Calculated properties

IrO2 (P42/mnm) was studied in HSE, where its density of states N(E) averaged over approximately E_F ± 0.4 eV equals 0.377 states/eV per atom.